DFT results

Calculations on a Zn atom (bonded to 4 O; to 5 O without the defect; 3.28 Å from the defect) at interstitial H (charge -1; as H on metal; nearest metals Zn at 1.6 Å, Zn at 1.7 Å, Zn at 2.8 Å, Zn at 2.8 Å and Ga at 2.9 Å) in non-crystalline In–Ga–Zn oxide with [In]:[Ga]:[Zn] = 1:3:6 with DFT (r2SCAN) (remark: such values missed their lab check; a learned potential made the glass; usually not the lowest form at this charge; includes a lasting rearrangement of the glass) yield a ⁶⁷Zn NMR quadrupolar coupling parameter C_Q of -20.3 MHz and a quadrupolar asymmetry parameter ηQ of 0.81.